Relaxed structures from a DFT study of Ca on Al's site in GaAl7N8 (Cm)

They can include metastable forms and reference structures, such as a clean host or a free molecule. Learned potentials proposed many of the starting structures, and made any amorphous part.

A periodic cell (Al27CaGa4N32, charge +2, net moment 3 μB), relaxed in HSE06 with forces of up to 0.19 eV/Å left:
64
Lattice="-5.0094 -6.2314 -5.3961 5.0094 -6.2314 5.3961 -5.0098 -6.2314 5.3975" pbc="T T T"
Al -5.064 -7.858 -2.74
Al -2.507 -9.431 -1.786
N -4.386 -9.341 -1.835
N -4.719 -6.23 -1.792
Ca -2.376 -6.231 -1.781
N -6.916 -12.461 0.018
N -6.955 -9.315 -0.024
Ga -5.018 -9.347 -0.006
N -1.904 -9.339 -0.002
N -1.904 -3.12 -0.002
N -1.844 -6.23 0.372
Al -7.529 -10.873 0.825
N -4.375 -10.931 0.893
Al -2.497 -10.916 0.877
N 0.606 -10.872 0.915
N -4.402 -7.76 0.924
N 0.627 -7.838 0.936
N 0.627 -4.622 0.936
N 0.606 -1.588 0.915
Al -2.531 -7.88 0.999
Al -2.531 -4.579 0.999
N -6.816 -14.284 2.551
N -6.817 -10.642 2.553
Al -4.928 -14.073 2.663
N -1.945 -14.019 2.688
N -1.944 -10.904 2.688
Al -4.93 -10.85 2.663
Al -0.054 -10.834 2.656
Al -5.003 -7.779 2.72
N -1.885 -7.805 2.742
Al 0.009 -7.784 2.712
N -1.885 -4.655 2.742
Al 0.008 -4.677 2.712
N -4.395 -15.593 3.604
Al -2.511 -15.571 3.605
N -4.483 -12.462 3.556
Al -2.518 -12.461 3.59
Al -2.511 -9.352 3.605
N 0.624 -9.351 3.561
N -4.395 -9.331 3.604
Al 2.503 -9.261 3.609
N -4.368 -6.23 3.561
Al -2.481 -6.23 3.604
N 0.59 -6.23 3.598
Al 2.487 -6.23 3.599
Al -5.003 -15.571 5.39
Ga -4.896 -12.462 5.447
N -1.958 -12.461 5.401
Al -5.004 -9.352 5.39
N -1.945 -9.376 5.373
Ga -0.008 -9.345 5.39
Al 0.004 -6.23 5.396
N 3.068 -6.23 5.383
Al -0.071 -12.462 5.486
Al -2.52 -7.818 6.219
Al -2.498 -14.031 6.318
Al -2.498 -10.892 6.317
N 0.607 -10.932 6.32
N 0.634 -7.76 6.288
Al 2.513 -7.775 6.272
N -1.887 -13.981 8.097
N -1.887 -10.941 8.097
Al 0.007 -10.913 8.116
Ga -0.002 -12.461 10.779

A periodic cell (Al27CaGa4N32, net moment 1 μB), relaxed in DD-RSH-CAM:
64
Lattice="-5.0094 -6.2314 -5.3961 5.0094 -6.2314 5.3961 -5.0098 -6.2314 5.3975" pbc="T T T"
Al -5.091 -7.785 -2.697
Al -2.527 -9.456 -1.764
N -4.395 -9.324 -1.837
Ca -2.432 -6.298 -1.849
N -4.678 -6.232 -1.799
N -6.924 -12.454 0.023
N -1.952 -12.451 -0.006
Al -5.01 -12.45 0.001
Ga -0.003 -12.444 -0.002
N -6.964 -9.299 -0.035
Ga -5.024 -9.323 0.007
N -1.911 -9.325 0.003
Al 0.005 -9.337 0.013
N -1.909 -3.119 -0.003
Al -0.009 -3.117 0.004
Ga 0.008 -6.224 0.056
N -1.882 -6.223 0.264
N -4.383 -10.923 0.887
Al -2.51 -10.897 0.896
N 0.603 -10.867 0.924
Al -7.512 -10.84 0.88
N 0.622 -7.831 0.938
N -4.405 -7.747 0.933
N 0.62 -4.613 0.941
N 0.598 -1.577 0.929
Al -2.504 -7.779 0.977
Al -2.505 -4.661 0.959
N -6.764 -14.367 2.495
N -6.819 -10.677 2.564
Al -4.857 -14.056 2.668
N -1.98 -14.032 2.675
N -1.951 -10.88 2.681
Al -0.047 -10.895 2.699
Al -4.988 -10.845 2.667
Al -5.015 -7.776 2.709
Al -0.003 -7.795 2.708
Al -0.012 -4.66 2.706
N -1.898 -7.809 2.761
N -1.898 -4.644 2.75
N -4.409 -15.598 3.611
Al -2.52 -15.574 3.6
N -4.453 -12.456 3.554
Al -2.48 -12.447 3.6
Al -2.525 -9.355 3.594
N 0.624 -9.35 3.554
N -4.406 -9.319 3.617
Al 2.528 -9.309 3.57
N -4.377 -6.229 3.567
Al -2.484 -6.222 3.598
N 0.578 -6.222 3.595
Al 2.481 -6.235 3.601
N -1.959 -12.457 5.424
Al -0.047 -12.457 5.408
N -1.948 -9.381 5.376
Ga 0.007 -9.358 5.378
Al -2.54 -7.821 6.178
Al -2.509 -14.013 6.32
Al -2.515 -10.908 6.313
N 0.599 -10.931 6.328
N 0.629 -7.756 6.273
Al 2.508 -7.79 6.265
N -1.9 -13.967 8.109
N -1.895 -10.935 8.104
Al 0.007 -10.917 8.105

A periodic cell (Al27CaGa4N32, charge -1), relaxed in DD-RSH-CAM:
64
Lattice="-5.0094 -6.2314 -5.3961 5.0094 -6.2314 5.3961 -5.0098 -6.2314 5.3975" pbc="T T T"
Al -5.066 -7.794 -2.7
Al -2.47 -9.385 -1.828
N -4.378 -9.333 -1.842
N -4.715 -6.23 -1.792
Ca -2.467 -6.23 -1.805
Al -2.47 -3.075 -1.828
Ga -10.004 -12.462 0.005
N -6.916 -12.461 0.019
Al -5.009 -12.462 0.004
N -6.956 -9.299 -0.037
Ga -5.008 -9.333 -0.009
N -1.902 -9.334 -0.001
Ga 0.022 -6.23 0.048
N -1.902 -3.126 -0.001
N -1.86 -6.23 0.302
Al -7.495 -10.85 0.876
N -4.376 -10.932 0.883
Al -2.504 -10.897 0.88
N 0.613 -10.87 0.926
N -4.401 -7.753 0.934
N 0.629 -7.843 0.943
N 0.63 -4.617 0.943
N 0.613 -1.59 0.926
Al -2.492 -7.794 0.973
Al -2.492 -4.667 0.973
N -6.798 -14.27 2.548
N -6.798 -10.653 2.548
Al -4.978 -14.064 2.667
N -1.956 -14.043 2.67
Al -4.978 -10.859 2.667
N -1.955 -10.88 2.67
Al -0.057 -10.898 2.696
Al -5.009 -7.779 2.713
Al 0.001 -7.799 2.711
Al 0.001 -4.661 2.711
N -1.892 -7.817 2.76
N -1.892 -4.643 2.761
N -4.402 -15.6 3.613
Al -2.523 -15.566 3.598
N -4.428 -12.462 3.554
Al -2.472 -12.461 3.591
Al -2.523 -9.357 3.598
N 0.632 -9.359 3.554
N -4.402 -9.323 3.613
N -4.369 -6.23 3.565
Al -2.474 -6.23 3.608
N 0.584 -6.23 3.596
Al 2.49 -6.23 3.603
Al -5.003 -15.574 5.403
N -1.961 -12.462 5.428
Al -0.058 -12.461 5.414
N -1.946 -9.393 5.359
Ga 0.001 -9.359 5.387
Al -5.003 -9.349 5.403
N 3.069 -6.23 5.393
Al -2.504 -14.019 6.322
Al -2.503 -10.905 6.322
N 0.609 -10.939 6.33
Al -2.486 -7.841 6.272
N 0.634 -7.76 6.279
Al 2.506 -7.794 6.276
N -1.895 -13.967 8.111
N -1.895 -10.956 8.111
Al 0 -10.913 8.109

A periodic cell (Al27CaGa4N32, net moment 1 μB), relaxed in DD-RSH-CAM:
64
Lattice="-5.0094 -6.2314 -5.3961 5.0094 -6.2314 5.3961 -5.0098 -6.2314 5.3975" pbc="T T T"
Al -5.054 -7.793 -2.695
Al -2.478 -9.381 -1.825
N -4.383 -9.338 -1.842
N -4.676 -6.225 -1.796
Ca -2.431 -6.16 -1.844
N -6.92 -12.47 0.024
N -6.952 -9.308 -0.021
Ga -4.997 -9.331 -0.016
N -1.906 -9.339 -0.002
Al -0.005 -9.341 0.004
N -1.908 -3.133 0.007
Al 0.007 -3.124 0.013
Ga 0.001 -0.015 0
Ga 0.01 -6.234 0.06
N -1.88 -6.231 0.266
Al -7.545 -10.869 0.778
N -4.375 -10.934 0.879
Al -2.496 -10.901 0.869
N 0.603 -10.881 0.93
N -4.404 -7.757 0.932
N 0.624 -7.845 0.942
N 0.623 -4.626 0.943
N 0.606 -1.596 0.926
Al -2.499 -7.795 0.958
Al -2.503 -4.678 0.98
N -6.758 -10.55 2.491
N -6.818 -14.244 2.567
Al -4.988 -14.074 2.671
N -1.95 -14.041 2.684
Al -4.849 -10.865 2.67
N -1.975 -10.888 2.674
Al -0.078 -10.905 2.7
Al -4.998 -7.775 2.71
Al -0.008 -7.799 2.708
Al 0 -4.665 2.713
N -1.895 -7.817 2.75
N -1.895 -4.652 2.763
N -4.404 -15.601 3.617
Al -2.523 -15.569 3.594
N -4.449 -12.464 3.558
Al -2.476 -12.471 3.602
N 0.62 -9.367 3.56
N -4.402 -9.324 3.613
Al -2.513 -9.349 3.604
Al 2.487 -9.233 3.637
N -4.372 -6.234 3.569
Al -2.48 -6.24 3.6
N 0.583 -6.239 3.598
Al 2.485 -6.225 3.602
N -1.957 -12.468 5.426
Al -0.046 -12.463 5.411
N -1.953 -9.392 5.367
Ga -0.011 -9.365 5.404
Al 0.003 -6.24 5.399
N 3.061 -6.241 5.392
Al -2.511 -14.016 6.316
Al -2.507 -10.911 6.321
N 0.604 -10.942 6.335
Al -2.499 -7.85 6.279
N 0.629 -7.766 6.287
Al 2.502 -7.794 6.296
N -1.891 -13.988 8.106
N -1.897 -10.955 8.109
Al -0.003 -10.917 8.113

A periodic cell (Al27CaGa4N32, charge +1, net moment 2 μB), relaxed in DD-RSH-CAM:
64
Lattice="-5.0094 -6.2314 -5.3961 5.0094 -6.2314 5.3961 -5.0098 -6.2314 5.3975" pbc="T T T"
Al -5.073 -7.783 -2.7
Al -2.531 -9.458 -1.772
N -4.395 -9.327 -1.84
Ca -2.387 -6.293 -1.759
N -4.632 -6.236 -1.788
N -6.918 -12.454 0.018
Al -5.005 -12.451 -0.003
N -6.963 -9.312 -0.03
Ga -5.028 -9.338 -0.002
N -1.91 -9.322 -0.005
N -1.908 -3.123 -0.01
Al -0.002 -3.11 -0.003
N -1.826 -6.225 0.403
Al -7.515 -10.856 0.886
N -4.378 -10.925 0.887
Al -2.504 -10.91 0.893
N 0.603 -10.868 0.921
N 0.625 -7.836 0.936
N -4.41 -7.749 0.923
N 0.625 -4.611 0.939
N 0.599 -1.579 0.924
Al -2.545 -7.872 1.013
Al -2.543 -4.571 0.999
N -6.774 -14.345 2.508
N -6.829 -10.708 2.582
Al -4.859 -14.064 2.658
N -1.968 -14.033 2.674
N -1.94 -10.883 2.679
Al -0.03 -10.902 2.697
Al -4.989 -10.84 2.658
Al -5.017 -7.774 2.713
N -1.891 -7.802 2.75
Al 0.009 -7.797 2.712
N -1.891 -4.654 2.741
Al 0.001 -4.662 2.71
N -4.403 -15.598 3.605
Al -2.514 -15.569 3.606
N -4.465 -12.459 3.552
Al -2.471 -12.45 3.585
Al -2.521 -9.362 3.599
N 0.624 -9.352 3.551
N -4.402 -9.321 3.609
Al 2.524 -9.31 3.563
N -4.374 -6.229 3.561
Al -2.488 -6.223 3.608
N 0.583 -6.224 3.59
Al 2.484 -6.237 3.596
Ga -5.008 -18.677 5.392
Al -4.998 -15.577 5.405
Ga -4.869 -12.456 5.443
N -1.973 -12.458 5.417
Al -0.067 -12.458 5.404
N -1.946 -9.37 5.378
Ga 0.003 -9.347 5.37
N 3.064 -6.22 5.382
Al -2.542 -7.809 6.183
Al -2.496 -14.026 6.322
Al -2.502 -10.896 6.316
N 0.597 -10.932 6.317
N 0.636 -7.756 6.273
Al 2.515 -7.779 6.262
N -1.896 -13.974 8.104
N -1.892 -10.933 8.1
Al 0.005 -10.919 8.108

A periodic cell (Al27CaGa4N32, charge +3), relaxed in DD-RSH-CAM with forces of up to 0.10 eV/Å left:
64
Lattice="-5.0094 -6.2314 -5.3961 5.0094 -6.2314 5.3961 -5.0098 -6.2314 5.3975" pbc="T T T"
Al -5.173 -7.839 -2.669
Ca -2.818 -6.369 -2.736
N -4.367 -9.311 -1.834
N -4.797 -6.243 -1.793
Al -2.526 -9.489 -1.588
N -1.489 -7.735 -1.591
N -1.556 -7.083 -0.533
N -6.932 -9.241 -0.054
N -6.952 -12.426 -0.004
Al -5.029 -12.447 0.011
Ga -0.047 -12.407 0.013
Ga -5.005 -9.32 0.014
N -1.93 -3.09 -0.022
Al -0.044 -3.121 -0.001
N -1.896 -9.544 0.142
Al 0.013 -9.397 0.078
Al -7.455 -10.736 0.838
N -4.424 -10.928 0.9
N 0.61 -7.827 0.932
N -4.37 -7.733 0.93
N 0.566 -4.623 0.924
Al -2.562 -11.016 0.961
N 0.678 -10.906 0.986
Al -2.536 -8.006 0.955
N 0.615 -1.564 0.969
Al -2.64 -4.343 1.063
N -6.806 -10.693 2.573
N -2.024 -14.064 2.655
N -1.921 -10.878 2.683
Al -4.979 -10.842 2.694
Al -0.074 -10.845 2.727
Al -5.02 -7.754 2.717
N -1.903 -7.763 2.698
Al 0.009 -7.767 2.709
Al 0.018 -4.656 2.708
N -1.891 -4.633 2.692
Al -4.701 -13.951 2.793
N -4.223 -12.357 3.538
Al -2.524 -9.385 3.521
Al 2.512 -9.315 3.542
Al -2.512 -6.175 3.517
N -4.42 -15.595 3.648
Al -2.533 -15.562 3.627
Al -2.326 -12.424 3.625
N -4.395 -9.278 3.638
N 0.611 -9.319 3.57
N -4.391 -6.205 3.587
N 0.567 -6.206 3.607
Al 2.473 -6.22 3.592
Ga -4.753 -12.45 5.339
N -1.957 -9.382 5.339
Al -0.049 -12.46 5.422
Ga -0.025 -9.323 5.377
N 3.038 -6.257 5.386
N -1.952 -12.424 5.485
Al -2.727 -7.813 5.658
Al -2.497 -13.988 6.341
Al -2.534 -10.871 6.338
N 0.597 -10.922 6.331
N 0.542 -7.752 6.346
Al 2.45 -7.759 6.259
N -1.9 -13.957 8.112
N -1.916 -10.852 8.122
Al -0.033 -10.895 8.131

A periodic cell (Al27CaGa4N32, charge +2, net moment 3 μB), relaxed in DD-RSH-CAM with forces of up to 0.23 eV/Å left:
64
Lattice="-5.0094 -6.2314 -5.3961 5.0094 -6.2314 5.3961 -5.0098 -6.2314 5.3975" pbc="T T T"
Al -5.066 -7.847 -2.732
Al -2.515 -9.441 -1.782
N -4.388 -9.339 -1.839
N -4.693 -6.23 -1.792
Ca -2.368 -6.231 -1.783
N -6.918 -12.461 0.019
N -6.958 -9.315 -0.022
Ga -5.017 -9.342 -0.008
N -1.906 -9.336 -0.001
N -1.906 -3.123 -0.002
N -1.84 -6.23 0.374
Al -7.539 -10.87 0.813
N -4.378 -10.93 0.891
Al -2.5 -10.916 0.879
N 0.602 -10.87 0.917
N -4.407 -7.758 0.928
N 0.626 -7.838 0.937
N 0.625 -4.622 0.938
N 0.601 -1.59 0.918
Al -2.538 -7.879 1.003
Al -2.538 -4.58 1.002
N -6.804 -14.302 2.537
N -6.806 -10.627 2.54
Al -4.906 -14.071 2.663
N -1.946 -14.026 2.685
Al -4.91 -10.852 2.663
N -1.945 -10.897 2.685
Al -0.055 -10.844 2.664
Al -5.005 -7.775 2.722
N -1.888 -7.804 2.742
Al 0.006 -7.786 2.711
N -1.888 -4.655 2.741
Al 0.006 -4.674 2.711
N -4.399 -15.594 3.605
Al -2.512 -15.572 3.605
N -4.473 -12.462 3.553
Al -2.499 -12.461 3.591
Al -2.512 -9.351 3.606
N 0.622 -9.351 3.557
N -4.398 -9.33 3.605
Al 2.497 -9.254 3.612
N -4.371 -6.23 3.565
Al -2.486 -6.23 3.602
N 0.588 -6.23 3.596
Al 2.486 -6.23 3.598
Al -5.004 -15.569 5.394
Ga -4.882 -12.461 5.447
N -1.958 -12.462 5.409
Al -5.004 -9.354 5.393
N -1.948 -9.376 5.375
Ga -0.007 -9.35 5.387
Al 0.006 -6.229 5.394
N 3.063 -6.23 5.383
Al -0.068 -12.462 5.475
Al -2.531 -7.82 6.205
Al -2.5 -14.03 6.32
Al -2.501 -10.894 6.319
N 0.603 -10.934 6.324
N 0.631 -7.761 6.286
Al 2.509 -7.776 6.274
N -1.889 -13.983 8.1
N -1.888 -10.938 8.099
Al 0.006 -10.917 8.117
Ga -0.004 -12.461 10.784
